Relaxed structures from a DFT study of the reaction Sn-O-H* + AlMe3 → Sn-O-AlMe2* + CH4 (next cycle's ligand exchange; following O-H* + SnCl4 → O-SnCl3* + HCl and then O-SnCl3* + H2O → O-SnCl2(OH)* + HCl and then O-SnCl2(OH)* + H2O → O-SnCl(OH)2* + HCl and then O-SnCl(OH)2* + H2O → O-Sn(OH)3* + HCl; the grafted Sn is bonded to one O and one OH of the surface) on α-cristobalite SiO2(101) with 4.9 single silanols per nm²

They can include metastable forms, forms that only their symmetry keeps from distorting, and reference structures, such as a clean host or a free molecule. Many lattices were held, and may come from another functional. Learned potentials proposed many of the starting structures, and made any amorphous part.

A slab (1 Cl, 17 H, 66 O, 32 Si and 1 Sn atoms), relaxed in r2SCAN+rVV10 with the first 40 atoms held:
117
Lattice="12.8567 0 0 -2.0524 12.6918 0 0 0 25" pbc="T T F"
H 7.08 2.814 6
H 3.353 5.987 6
H -0.375 9.16 6
H 8.755 12.333 6
H 1.73 0.184 6.474
H 10.859 3.357 6.474
H 7.132 6.53 6.474
H 3.405 9.703 6.474
O 5.86 1.102 7.332
O 2.133 4.275 7.332
O 11.262 7.448 7.332
O 7.535 10.621 7.332
Si 6.589 2.542 7.355
Si 2.862 5.715 7.355
Si -0.866 8.888 7.355
Si 8.264 12.061 7.355
Si 2.254 0.295 7.843
O 9.267 0.518 7.774
Si 11.383 3.467 7.843
O 5.539 3.691 7.774
Si 7.656 6.64 7.843
O 1.812 6.864 7.774
Si 3.929 9.813 7.843
O 10.941 10.037 7.774
O 0 2.816 7.898
O 9.129 5.989 7.898
O 5.402 9.162 7.898
O 1.675 12.335 7.898
Si 5.232 0.017 8.345
O 2.383 1.84 8.29
Si 1.505 3.19 8.345
O 11.512 5.013 8.29
Si 10.634 6.363 8.345
O 7.785 8.186 8.29
Si 6.907 9.536 8.345
O 4.058 11.358 8.29
O 7.806 2.577 8.414
O 4.078 5.75 8.414
O 0.351 8.923 8.414
O 9.481 12.096 8.414
Si 1.647 8.065 8.848
Si 9.105 1.718 8.857
O 10.408 2.673 8.867
Si 5.378 4.895 8.856
O 6.684 5.845 8.865
O 2.955 9.017 8.868
Si 10.782 11.238 8.851
O -0.773 12.196 8.864
O 5.235 0.649 9.836
O 1.532 3.835 9.819
O 10.641 6.996 9.829
O 6.978 10.169 9.823
O 1.406 7.486 10.336
O 10.598 10.658 10.344
O 8.911 1.141 10.359
O 5.177 4.357 10.367
O 0.065 2.156 11.209
O 5.528 8.445 11.166
O 1.738 11.665 11.245
Si 4.572 0.389 11.284
Si 0.849 3.573 11.251
O 9.242 5.305 11.271
Si 9.996 6.742 11.285
Si 6.31 9.86 11.251
O -0.171 4.777 11.586
O 8.967 7.935 11.641
O 5.258 11.058 11.557
O 3.589 1.603 11.676
Si 9.394 1.324 11.898
Si 5.655 4.555 11.905
Si 1.918 7.667 11.858
Si 11.082 10.868 11.876
O 3.394 7.036 12.013
O 10.873 0.733 12.133
O 7.124 3.93 12.118
O -0.312 10.231 12.117
O -1.642 12.438 12.242
O 9.466 2.878 12.317
O 5.761 6.108 12.346
Si 4.913 7.485 12.327
O 2.063 9.227 12.261
O 5.762 0.353 12.395
Si 12.424 1.116 12.359
O 2.006 3.587 12.378
Si 8.669 4.284 12.401
O 11.174 6.776 12.391
O 7.426 9.885 12.415
Si 1.233 10.612 12.382
Si -0.382 5.889 12.749
Si 5.036 12.188 12.678
O 8.358 0.474 12.83
Si 3.336 2.766 12.784
O 4.612 3.755 12.847
O 0.903 6.873 12.836
Si 8.787 9.071 12.794
O 10.015 10.119 12.821
O 5.087 8.337 13.694
O -0.202 1.817 13.814
O 1.498 11.286 13.822
O 8.834 4.966 13.867
H 5.082 10.421 14.076
O 4.7 11.323 14.08
H 0.695 1.75 14.175
O 2.961 2.149 14.237
H 9.735 5.057 14.207
O -0.717 5.155 14.16
H -0.401 4.25 14.276
O 8.692 8.421 14.267
H 8.258 7.567 14.355
H 4.395 8.44 14.384
H 3.66 1.715 14.748
Sn 2.736 11.204 15.325
O 3.511 9.386 15.499
Cl 5.397 0.737 15.813
H 3.104 8.983 16.277
O 1.642 10.88 16.925
H 1.34 11.691 17.348

A slab (1 Cl, 17 H, 66 O, 32 Si and 1 Sn atoms), relaxed in r2SCAN+rVV10 with the first 40 atoms held:
117
Lattice="12.8567 0 0 -2.0524 12.6918 0 0 0 25" pbc="T T F"
H 7.08 2.814 6
H 3.353 5.987 6
H -0.375 9.16 6
H 8.755 12.333 6
H 1.73 0.184 6.474
H 10.859 3.357 6.474
H 7.132 6.53 6.474
H 3.405 9.703 6.474
O 5.86 1.102 7.332
O 2.133 4.275 7.332
O 11.262 7.448 7.332
O 7.535 10.621 7.332
Si 6.589 2.542 7.355
Si 2.862 5.715 7.355
Si -0.866 8.888 7.355
Si 8.264 12.061 7.355
Si 2.254 0.295 7.843
O 9.267 0.518 7.774
Si 11.383 3.467 7.843
O 5.539 3.691 7.774
Si 7.656 6.64 7.843
O 1.812 6.864 7.774
Si 3.929 9.813 7.843
O 10.941 10.037 7.774
O 0 2.816 7.898
O 9.129 5.989 7.898
O 5.402 9.162 7.898
O 1.675 12.335 7.898
Si 5.232 0.017 8.345
O 2.383 1.84 8.29
Si 1.505 3.19 8.345
O 11.512 5.013 8.29
Si 10.634 6.363 8.345
O 7.785 8.186 8.29
Si 6.907 9.536 8.345
O 4.058 11.358 8.29
O 7.806 2.577 8.414
O 4.078 5.75 8.414
O 0.351 8.923 8.414
O 9.481 12.096 8.414
Si 1.648 8.065 8.849
Si 10.78 11.238 8.849
Si 9.103 1.718 8.85
O 10.41 2.669 8.869
Si 5.38 4.896 8.856
O 6.685 5.847 8.865
O 2.955 9.017 8.867
O -0.776 12.197 8.866
O 5.244 0.663 9.827
O 1.541 3.804 9.838
O 10.643 6.999 9.829
O 6.983 10.16 9.826
O 8.883 1.133 10.342
O 1.421 7.479 10.336
O 10.583 10.66 10.342
O 5.191 4.36 10.37
O 5.54 8.451 11.207
O 1.758 11.657 11.211
Si 4.593 0.379 11.276
O 0.097 2.155 11.29
Si 0.898 3.564 11.293
O 9.289 5.29 11.282
Si 10.018 6.738 11.293
Si 6.322 9.867 11.26
O -0.111 4.774 11.63
O 5.286 11.073 11.561
O 3.599 1.586 11.678
O 8.978 7.916 11.664
Si 9.395 1.303 11.867
Si 5.699 4.55 11.901
Si 1.947 7.674 11.854
Si 11.099 10.84 11.866
O 10.867 0.658 12.042
O 3.417 7.028 12.017
O 7.168 3.919 12.093
O -0.289 10.209 12.055
O 2.099 9.235 12.24
Si 12.397 1.07 12.348
O 9.519 2.853 12.287
O -1.644 12.407 12.269
O 5.781 0.347 12.379
O 2.054 3.556 12.424
Si 8.714 4.256 12.398
O 5.794 6.101 12.351
O 11.207 6.78 12.388
Si 4.932 7.47 12.354
O 7.451 9.889 12.415
Si 1.249 10.61 12.354
Si 5.055 12.195 12.694
O 8.376 0.486 12.835
Si 3.407 2.745 12.798
O 4.668 3.74 12.847
Si -0.345 5.911 12.764
O 0.935 6.897 12.847
Si 8.799 9.065 12.804
O 10.054 10.08 12.829
O -0.275 1.775 13.817
O 5.098 8.273 13.756
O 1.463 11.291 13.787
O 8.865 4.895 13.879
H 5.127 10.439 14.104
O 4.75 11.337 14.088
H 9.757 5.069 14.207
O -0.687 5.203 14.189
O 3.25 2.113 14.294
O 8.691 8.451 14.292
H -0.272 4.35 14.358
H 4.37 8.471 14.382
H 2.394 1.709 14.478
H 8.023 7.779 14.457
H 12.137 1.352 14.557
H 4.708 1.119 15.264
Sn 2.735 11.369 15.283
O 5.438 0.503 15.447
O 3.488 9.54 15.513
H 3.008 9.115 16.235
Cl 1.276 11.185 17.119

A slab (1 Cl, 17 H, 66 O, 32 Si and 1 Sn atoms), relaxed in r2SCAN+rVV10 with the first 40 atoms held:
117
Lattice="12.8567 0 0 -2.0524 12.6918 0 0 0 25" pbc="T T F"
H 7.08 2.814 6
H 3.353 5.987 6
H -0.375 9.16 6
H 8.755 12.333 6
H 1.73 0.184 6.474
H 10.859 3.357 6.474
H 7.132 6.53 6.474
H 3.405 9.703 6.474
O 5.86 1.102 7.332
O 2.133 4.275 7.332
O 11.262 7.448 7.332
O 7.535 10.621 7.332
Si 6.589 2.542 7.355
Si 2.862 5.715 7.355
Si -0.866 8.888 7.355
Si 8.264 12.061 7.355
Si 2.254 0.294 7.843
O 9.266 0.518 7.774
Si 11.383 3.467 7.843
O 5.539 3.691 7.774
Si 7.656 6.64 7.843
O 1.812 6.864 7.774
Si 3.929 9.813 7.843
O 10.942 10.037 7.774
O 0 2.816 7.898
O 9.129 5.989 7.898
O 5.402 9.162 7.898
O 1.675 12.335 7.898
Si 5.232 0.017 8.345
O 2.383 1.84 8.29
Si 1.505 3.19 8.345
O 11.512 5.013 8.29
Si 10.634 6.363 8.345
O 7.785 8.186 8.29
Si 6.907 9.536 8.345
O 4.058 11.358 8.29
O 7.806 2.577 8.414
O 4.078 5.75 8.414
O 0.351 8.923 8.414
O 9.48 12.096 8.414
Si 1.648 8.064 8.85
Si 10.78 11.238 8.849
Si 9.109 1.72 8.85
O 10.409 2.677 8.867
Si 5.377 4.892 8.854
O 6.68 5.848 8.866
O 2.954 9.019 8.868
O -0.773 12.193 8.866
O 5.248 0.666 9.826
O 1.542 3.837 9.82
O 10.642 7.007 9.825
O 6.931 10.152 9.839
O 8.942 1.133 10.35
O 5.184 4.314 10.35
O 1.427 7.48 10.338
O 10.575 10.656 10.338
O 0.111 2.152 11.224
O 1.807 11.649 11.229
Si 4.587 0.401 11.272
Si 0.884 3.576 11.265
O 9.223 5.347 11.271
Si 10.003 6.768 11.285
O 5.501 8.483 11.294
Si 6.31 9.881 11.299
O -0.143 4.772 11.606
O 8.989 7.972 11.645
O 5.283 11.095 11.648
O 3.57 1.584 11.666
Si 9.461 1.361 11.869
Si 5.688 4.503 11.879
Si 1.948 7.653 11.86
Si -1.743 10.855 11.852
O 3.415 7.007 12.029
O -0.275 10.202 12.014
O 10.921 0.733 12.127
O 7.16 3.871 12.08
O 9.557 2.922 12.246
O -1.594 12.421 12.223
O 5.809 6.062 12.282
O 2.105 9.215 12.258
Si 1.256 10.591 12.337
O 5.785 0.425 12.379
Si 12.477 1.101 12.364
O 2.044 3.592 12.389
Si 8.69 4.284 12.378
O 11.188 6.78 12.382
Si 4.936 7.416 12.389
O 7.465 9.928 12.426
Si 5.076 12.296 12.69
O 8.401 0.573 12.824
Si 3.358 2.741 12.796
O 4.657 3.706 12.837
Si -0.368 5.898 12.753
O 0.916 6.883 12.839
Si 8.818 9.101 12.804
O 10.076 10.111 12.835
O -0.148 1.77 13.83
O 1.437 11.267 13.784
O 8.814 4.91 13.867
O 5.146 8.016 13.875
H 0.752 1.715 14.186
O 3.007 2.114 14.242
H 9.703 5.087 14.204
O -0.717 5.188 14.173
O 4.731 11.648 14.192
H -0.363 4.306 14.332
O 8.704 8.464 14.283
H 4.484 8.552 14.35
H 8.012 7.813 14.436
H 5.283 10.912 14.497
H 3.686 1.615 14.742
H 5.805 0.897 15.252
Sn 2.622 11.366 15.317
O 3.677 9.691 15.511
O 4.939 0.611 15.565
H 3.298 9.177 16.236
Cl 1.235 11.009 17.147

A slab (1 Cl, 17 H, 66 O, 32 Si and 1 Sn atoms), relaxed in r2SCAN+rVV10 with the first 40 atoms held:
117
Lattice="12.8567 0 0 -2.0524 12.6918 0 0 0 25" pbc="T T F"
H 7.08 2.814 6
H 3.353 5.987 6
H -0.375 9.16 6
H 8.755 12.333 6
H 1.73 0.184 6.474
H 10.859 3.357 6.474
H 7.132 6.53 6.474
H 3.405 9.703 6.474
O 5.86 1.102 7.332
O 2.133 4.275 7.332
O 11.262 7.448 7.332
O 7.535 10.621 7.332
Si 6.589 2.542 7.355
Si 2.862 5.715 7.355
Si -0.866 8.888 7.355
Si 8.264 12.061 7.355
Si 2.254 0.295 7.843
O 9.267 0.518 7.774
Si 11.383 3.467 7.843
O 5.539 3.691 7.774
Si 7.656 6.64 7.843
O 1.812 6.864 7.774
Si 3.929 9.813 7.843
O 10.941 10.037 7.774
O 0 2.816 7.898
O 9.129 5.989 7.898
O 5.402 9.162 7.898
O 1.675 12.335 7.898
Si 5.232 0.017 8.345
O 2.383 1.84 8.29
Si 1.505 3.19 8.345
O 11.512 5.013 8.29
Si 10.634 6.363 8.345
O 7.785 8.186 8.29
Si 6.907 9.536 8.345
O 4.058 11.358 8.29
O 7.806 2.577 8.414
O 4.078 5.75 8.414
O 0.351 8.923 8.414
O 9.481 12.096 8.414
Si 1.649 8.064 8.849
Si 9.108 1.72 8.851
O 10.408 2.676 8.866
Si 5.378 4.893 8.851
O 6.68 5.849 8.865
O 2.953 9.021 8.867
Si 10.781 11.238 8.85
O -0.773 12.194 8.865
O 5.247 0.657 9.828
O 1.543 3.833 9.823
O 10.635 7.005 9.827
O 6.926 10.166 9.832
O 5.179 4.307 10.34
O 1.44 7.475 10.338
O 10.588 10.658 10.343
O 8.935 1.135 10.351
O 0.089 2.163 11.224
Si 4.57 0.418 11.27
Si 0.873 3.582 11.265
O 9.209 5.359 11.284
Si 9.993 6.777 11.291
O 5.477 8.512 11.278
Si 6.288 9.909 11.286
O 1.768 11.677 11.252
O 3.569 1.623 11.632
O -0.148 4.787 11.594
O 8.985 7.988 11.649
O 5.267 11.128 11.629
Si 9.444 1.368 11.873
Si 5.685 4.515 11.866
Si 1.948 7.662 11.863
Si -1.754 10.866 11.865
O 10.903 0.738 12.132
O 7.148 3.87 12.072
O 3.416 7.024 12.062
O -0.289 10.216 12.066
O 9.548 2.929 12.241
O 5.821 6.081 12.236
O 2.099 9.229 12.242
O -1.609 12.434 12.228
O 5.754 0.436 12.389
Si 12.458 1.112 12.364
O 2.022 3.593 12.403
Si 8.676 4.287 12.383
O 11.179 6.785 12.39
Si 4.949 7.43 12.377
O 7.442 9.95 12.413
Si 1.25 10.601 12.358
Si -0.372 5.905 12.75
Si 5.05 12.317 12.688
O 8.38 0.584 12.828
Si 3.357 2.761 12.781
O 4.635 3.751 12.828
O 0.908 6.897 12.835
Si 8.79 9.121 12.801
O 10.054 10.126 12.84
O -0.167 1.787 13.829
O 1.468 11.249 13.816
O 8.784 4.901 13.877
O 5.21 8.023 13.859
H 0.731 1.721 14.185
O 3.046 2.096 14.221
H 9.663 5.12 14.212
O -0.695 5.182 14.169
O 4.705 11.605 14.166
H -0.387 4.276 14.288
O 8.638 8.495 14.281
H 4.542 8.526 14.367
H 5.255 10.849 14.425
H 7.843 7.979 14.452
H 3.749 1.57 14.656
Sn 2.717 11.334 15.294
O 4.985 0.593 15.535
O 3.727 9.627 15.478
H 3.383 9.142 16.24
H 4.777 0.817 16.452
Cl 1.478 10.981 17.262

A slab (18 H, 67 O, 32 Si and 1 Sn atoms), relaxed in r2SCAN+rVV10 with the first 40 atoms held:
118
Lattice="12.8567 0 0 -2.0524 12.6918 0 0 0 25" pbc="T T F"
H 7.08 2.814 6
H 3.353 5.987 6
H -0.375 9.16 6
H 8.755 12.333 6
H 1.73 0.184 6.474
H 10.859 3.357 6.474
H 7.132 6.53 6.474
H 3.405 9.703 6.474
O 5.86 1.102 7.332
O 2.133 4.275 7.332
O 11.262 7.448 7.332
O 7.535 10.621 7.332
Si 6.589 2.542 7.355
Si 2.862 5.715 7.355
Si -0.866 8.888 7.355
Si 8.264 12.061 7.355
Si 2.254 0.295 7.843
O 9.267 0.518 7.774
Si 11.383 3.467 7.843
O 5.539 3.691 7.774
Si 7.656 6.64 7.843
O 1.812 6.864 7.774
Si 3.929 9.813 7.843
O 10.941 10.037 7.774
O 0 2.816 7.898
O 9.129 5.989 7.898
O 5.402 9.162 7.898
O 1.675 12.335 7.898
Si 5.232 0.017 8.345
O 2.383 1.84 8.29
Si 1.505 3.19 8.345
O 11.512 5.013 8.29
Si 10.634 6.363 8.345
O 7.785 8.186 8.29
Si 6.907 9.536 8.345
O 4.058 11.358 8.29
O 7.806 2.577 8.414
O 4.078 5.75 8.414
O 0.351 8.923 8.414
O 9.481 12.096 8.414
Si 9.109 1.721 8.848
Si 1.649 8.064 8.85
O 10.408 2.677 8.866
Si 5.377 4.892 8.853
O 6.68 5.848 8.865
O 2.953 9.021 8.867
Si 10.781 11.238 8.85
O -0.772 12.193 8.866
O 5.244 0.661 9.828
O 1.544 3.842 9.817
O 10.637 7.006 9.827
O 6.924 10.162 9.834
O 8.945 1.128 10.346
O 5.181 4.306 10.345
O 1.439 7.473 10.337
O 10.579 10.658 10.342
O 0.119 2.154 11.219
Si 4.585 0.411 11.278
Si 0.884 3.583 11.26
O 9.211 5.36 11.283
Si 10 6.775 11.292
O 5.498 8.494 11.29
Si 6.3 9.895 11.293
O 1.803 11.661 11.261
O -0.149 4.775 11.597
O 5.274 11.108 11.649
O 3.572 1.6 11.661
O 8.993 7.984 11.656
Si 9.468 1.367 11.862
Si 5.691 4.501 11.872
Si 1.955 7.652 11.86
Si -1.741 10.858 11.857
O 3.424 7.012 12.046
O -0.276 10.203 12.027
O 10.927 0.74 12.125
O 7.158 3.859 12.071
O 9.565 2.929 12.227
O 2.108 9.216 12.246
O -1.591 12.424 12.226
O 5.822 6.063 12.257
O 5.788 0.444 12.38
Si 12.483 1.106 12.36
O 2.043 3.608 12.385
Si 8.686 4.282 12.377
O 11.186 6.778 12.39
Si 4.952 7.417 12.386
O 7.462 9.952 12.412
Si 1.256 10.588 12.358
Si 5.078 12.315 12.687
O 8.408 0.584 12.821
Si 3.355 2.755 12.792
O 4.655 3.719 12.838
Si -0.366 5.896 12.751
O 0.918 6.882 12.833
Si 8.806 9.121 12.805
O 10.075 10.117 12.842
O -0.139 1.783 13.824
O 1.437 11.227 13.82
O 8.797 4.881 13.876
O 5.197 8.005 13.87
H 0.768 1.746 14.164
O 2.997 2.122 14.234
H 9.677 5.103 14.208
O -0.695 5.177 14.17
O 4.745 11.674 14.196
H -0.373 4.276 14.298
O 8.647 8.501 14.288
H 4.546 8.548 14.361
H 7.845 7.996 14.461
H 5.286 10.926 14.492
H 3.672 1.594 14.716
H 5.752 0.954 15.302
Sn 2.679 11.34 15.312
O 4.883 0.612 15.542
O 3.741 9.659 15.456
H 3.441 9.186 16.243
O 1.704 10.941 16.964
H 1.334 11.73 17.374

A slab (18 H, 67 O, 32 Si and 1 Sn atoms), relaxed in r2SCAN+rVV10 with the first 40 atoms held:
118
Lattice="12.8567 0 0 -2.0524 12.6918 0 0 0 25" pbc="T T F"
H 7.08 2.814 6
H 3.353 5.987 6
H -0.375 9.16 6
H 8.755 12.333 6
H 1.73 0.184 6.474
H 10.859 3.357 6.474
H 7.132 6.53 6.474
H 3.405 9.703 6.474
O 5.86 1.102 7.332
O 2.133 4.275 7.332
O 11.262 7.448 7.332
O 7.535 10.621 7.332
Si 6.589 2.542 7.355
Si 2.862 5.715 7.355
Si -0.866 8.888 7.355
Si 8.264 12.061 7.355
Si 2.254 0.295 7.843
O 9.267 0.518 7.774
Si 11.383 3.467 7.843
O 5.539 3.691 7.774
Si 7.656 6.64 7.843
O 1.812 6.864 7.774
Si 3.929 9.813 7.843
O 10.941 10.037 7.774
O 0 2.816 7.898
O 9.129 5.989 7.898
O 5.402 9.162 7.898
O 1.675 12.335 7.898
Si 5.232 0.017 8.345
O 2.383 1.84 8.29
Si 1.505 3.19 8.345
O 11.512 5.013 8.29
Si 10.634 6.363 8.345
O 7.785 8.186 8.29
Si 6.907 9.536 8.345
O 4.058 11.358 8.29
O 7.806 2.577 8.414
O 4.078 5.75 8.414
O 0.351 8.923 8.414
O 9.481 12.096 8.414
Si 1.648 8.064 8.85
Si 10.781 11.238 8.849
Si 9.108 1.72 8.852
O 10.408 2.676 8.866
Si 5.378 4.893 8.853
O 6.681 5.848 8.865
O 2.953 9.019 8.867
O -0.773 12.194 8.865
O 5.244 0.655 9.83
O 1.542 3.836 9.82
O 10.64 7.006 9.826
O 6.937 10.16 9.834
O 5.181 4.316 10.348
O 1.428 7.479 10.338
O 10.581 10.656 10.339
O 8.936 1.139 10.355
O 0.091 2.16 11.218
O 1.766 11.667 11.249
Si 4.574 0.405 11.275
Si 0.872 3.58 11.26
O 9.217 5.343 11.267
Si 9.995 6.765 11.284
O 5.488 8.49 11.258
Si 6.297 9.888 11.285
O 3.576 1.611 11.649
O -0.152 4.781 11.592
O 8.98 7.97 11.643
O 5.275 11.105 11.626
Si 9.439 1.361 11.881
Si 5.677 4.521 11.878
Si 1.938 7.662 11.862
Si 11.097 10.864 11.859
O 3.406 7.021 12.045
O 10.904 0.743 12.141
O 7.145 3.886 12.089
O -0.298 10.21 12.056
O -1.612 12.432 12.223
O 9.532 2.921 12.263
O 5.804 6.083 12.267
O 2.088 9.226 12.252
O 5.763 0.408 12.389
Si 12.461 1.112 12.362
O 2.023 3.593 12.394
Si 8.677 4.291 12.382
O 11.176 6.778 12.387
Si 4.933 7.439 12.374
O 7.443 9.92 12.423
Si 1.238 10.6 12.36
Si -0.375 5.899 12.747
Si 5.056 12.286 12.694
O 8.381 0.563 12.831
Si 3.352 2.756 12.787
O 4.632 3.744 12.835
O 0.904 6.889 12.837
Si 8.799 9.101 12.798
O 10.045 10.127 12.833
O -0.149 1.787 13.826
O 5.167 8.078 13.837
O 1.438 11.254 13.816
O 8.814 4.936 13.864
H 0.764 1.751 14.152
O 3.014 2.108 14.228
H 9.709 5.092 14.194
O -0.712 5.172 14.163
O 4.726 11.55 14.165
H -0.385 4.273 14.287
O 8.694 8.462 14.277
H 8.063 7.747 14.407
H 4.474 8.517 14.374
H 5.227 10.741 14.358
H 3.711 1.574 14.673
Sn 2.712 11.327 15.283
O 4.953 0.61 15.41
O 3.654 9.583 15.465
H 3.273 9.123 16.224
H 5.146 0.892 16.312
O 1.811 10.99 17.005
H 1.096 11.608 17.189

A slab (18 H, 67 O, 32 Si and 1 Sn atoms), relaxed in r2SCAN+rVV10 with the first 40 atoms held:
118
Lattice="12.8567 0 0 -2.0524 12.6918 0 0 0 25" pbc="T T F"
H 7.08 2.814 6
H 3.353 5.987 6
H -0.375 9.16 6
H 8.755 12.333 6
H 1.73 0.184 6.474
H 10.859 3.357 6.474
H 7.132 6.53 6.474
H 3.405 9.703 6.474
O 5.86 1.102 7.332
O 2.133 4.275 7.332
O 11.262 7.448 7.332
O 7.535 10.621 7.332
Si 6.589 2.542 7.355
Si 2.862 5.715 7.355
Si -0.866 8.888 7.355
Si 8.264 12.061 7.355
Si 2.254 0.295 7.843
O 9.267 0.518 7.774
Si 11.383 3.467 7.843
O 5.539 3.691 7.774
Si 7.656 6.64 7.843
O 1.812 6.864 7.774
Si 3.929 9.813 7.843
O 10.941 10.037 7.774
O 0 2.816 7.898
O 9.129 5.989 7.898
O 5.402 9.162 7.898
O 1.675 12.335 7.898
Si 5.232 0.017 8.345
O 2.383 1.84 8.29
Si 1.505 3.19 8.345
O 11.512 5.013 8.29
Si 10.634 6.363 8.345
O 7.785 8.186 8.29
Si 6.907 9.536 8.345
O 4.058 11.358 8.29
O 7.806 2.577 8.414
O 4.078 5.75 8.414
O 0.351 8.923 8.414
O 9.481 12.096 8.414
Si 9.108 1.721 8.852
O 10.408 2.677 8.865
Si 5.379 4.893 8.851
O 6.679 5.852 8.864
Si 1.65 8.065 8.85
O 2.954 9.019 8.867
Si 10.78 11.237 8.854
O -0.774 12.192 8.866
O 5.228 0.646 9.831
O 1.532 3.835 9.822
O 10.664 7.017 9.817
O 6.914 10.178 9.829
O 5.199 4.316 10.349
O 1.445 7.474 10.34
O 10.575 10.653 10.346
O 8.936 1.15 10.356
O 0.104 2.152 11.237
O 9.192 5.353 11.21
Si 4.556 0.434 11.283
Si 0.868 3.582 11.267
Si 9.983 6.767 11.252
O 5.442 8.547 11.263
Si 6.255 9.948 11.278
O 1.735 11.703 11.307
O 3.566 1.66 11.617
O -0.171 4.78 11.59
O 8.961 7.972 11.584
O 5.257 11.172 11.633
Si 9.434 1.385 11.882
Si 5.676 4.538 11.881
Si 1.923 7.681 11.872
Si 11.075 10.845 11.878
O 10.894 0.763 12.149
O 7.149 3.929 12.136
O 3.395 7.056 12.102
O -0.317 10.208 12.085
O 5.803 6.113 12.235
O 2.067 9.244 12.246
O 9.541 2.951 12.251
O -1.653 12.41 12.254
O 5.75 0.478 12.384
Si 12.454 1.112 12.382
O 2.018 3.626 12.401
Si 8.694 4.321 12.364
O 11.138 6.774 12.385
Si 4.929 7.462 12.358
O 7.416 9.955 12.405
Si 1.217 10.616 12.407
Si -0.399 5.904 12.736
Si 8.741 9.082 12.746
Si 5.031 12.346 12.72
O 8.37 0.613 12.836
Si 3.346 2.778 12.785
O 4.622 3.778 12.836
O 0.873 6.9 12.825
O 10.015 10.074 12.833
O -0.154 1.789 13.841
O 8.929 5.021 13.818
O 5.101 8.116 13.849
O 1.415 11.217 13.875
H 0.753 1.732 14.182
O 3.018 2.103 14.209
H 9.835 4.969 14.159
O -0.759 5.186 14.154
H 5.995 8.087 14.22
O 8.387 8.348 14.155
O 4.682 11.667 14.187
H -0.347 4.334 14.34
H 8.75 7.466 14.3
H 5.256 10.973 14.535
H 3.701 1.546 14.659
H 3.914 9.194 15.013
Sn 2.6 11.332 15.43
O 4.858 0.615 15.526
O 3.646 9.714 15.79
H 4.658 0.867 16.438
O 1.534 11.286 17.08
H 1.601 10.425 17.508

A slab (18 H, 67 O, 32 Si and 1 Sn atoms), relaxed in r2SCAN+rVV10 with the first 40 atoms held:
118
Lattice="12.8567 0 0 -2.0524 12.6918 0 0 0 25" pbc="T T F"
H 7.08 2.814 6
H 3.353 5.987 6
H -0.375 9.16 6
H 8.755 12.333 6
H 1.73 0.184 6.474
H 10.859 3.357 6.474
H 7.132 6.53 6.474
H 3.405 9.703 6.474
O 5.86 1.102 7.332
O 2.133 4.275 7.332
O 11.262 7.448 7.332
O 7.535 10.621 7.332
Si 6.589 2.542 7.355
Si 2.862 5.715 7.355
Si -0.866 8.888 7.355
Si 8.264 12.061 7.355
Si 2.254 0.294 7.843
O 9.266 0.518 7.774
Si 11.383 3.467 7.843
O 5.539 3.691 7.774
Si 7.656 6.64 7.843
O 1.812 6.864 7.774
Si 3.929 9.813 7.843
O 10.942 10.037 7.774
O 0 2.816 7.898
O 9.129 5.989 7.898
O 5.402 9.162 7.898
O 1.675 12.335 7.898
Si 5.232 0.017 8.345
O 2.383 1.84 8.29
Si 1.505 3.19 8.345
O 11.512 5.013 8.29
Si 10.634 6.363 8.345
O 7.785 8.186 8.29
Si 6.907 9.536 8.345
O 4.058 11.358 8.29
O 7.806 2.577 8.414
O 4.078 5.75 8.414
O 0.351 8.923 8.414
O 9.48 12.096 8.414
Si 9.109 1.721 8.85
Si 10.78 11.238 8.849
O 10.408 2.677 8.867
Si 5.377 4.892 8.854
O 6.68 5.848 8.866
Si 1.649 8.064 8.85
O 2.954 9.02 8.868
O -0.773 12.193 8.866
O 5.248 0.661 9.828
O 1.542 3.841 9.818
O 10.639 7.007 9.825
O 6.927 10.159 9.836
O 8.945 1.131 10.349
O 5.183 4.309 10.348
O 1.435 7.478 10.339
O 10.576 10.654 10.338
O 0.109 2.16 11.222
O 1.8 11.66 11.249
Si 4.585 0.408 11.276
Si 0.881 3.585 11.262
O 9.215 5.359 11.281
Si 10 6.776 11.288
O 5.498 8.492 11.292
Si 6.304 9.892 11.296
O -0.146 4.782 11.601
O 8.991 7.985 11.647
O 5.278 11.106 11.649
O 3.573 1.599 11.659
Si 9.463 1.367 11.867
Si 5.689 4.505 11.876
Si 1.952 7.658 11.862
Si -1.743 10.858 11.852
O 3.419 7.014 12.042
O -0.278 10.204 12.021
O 10.922 0.74 12.133
O 7.157 3.868 12.08
O 9.56 2.929 12.235
O -1.593 12.426 12.213
O 5.816 6.066 12.265
O 2.106 9.221 12.251
O 5.784 0.436 12.383
Si 12.48 1.106 12.361
O 2.041 3.604 12.386
Si 8.687 4.286 12.38
O 11.187 6.788 12.385
Si 4.945 7.42 12.389
O 7.461 9.944 12.419
Si 1.253 10.593 12.352
Si 5.075 12.308 12.691
O 8.401 0.583 12.824
Si 3.355 2.752 12.791
O 4.653 3.719 12.839
Si -0.368 5.906 12.751
O 0.917 6.889 12.838
Si 8.811 9.115 12.803
O 10.073 10.121 12.839
O -0.134 1.77 13.829
O 1.427 11.248 13.808
O 8.806 4.897 13.876
O 5.177 8.013 13.873
H 0.778 1.739 14.158
O 2.999 2.118 14.233
H 9.692 5.096 14.207
O -0.713 5.192 14.17
O 4.742 11.658 14.198
H -0.36 4.308 14.323
O 8.678 8.483 14.283
H 7.928 7.902 14.446
H 4.515 8.546 14.36
H 5.279 10.902 14.48
H 3.674 1.592 14.717
H 5.753 0.948 15.294
Sn 2.657 11.344 15.313
O 4.886 0.613 15.547
O 3.69 9.648 15.456
H 3.343 9.161 16.215
O 1.662 10.937 16.95
H 1.244 11.711 17.342
